Simulation summary

formula  symmetry  system  theory  H–C bond length at the defect [angstrom]  net integrated spin magnetization [μ_B]
4H-SiC  P63mc  interstitial H, 4H polytype, charge +1, Cs symmetry  r2SCAN meta-GGA  1.112  0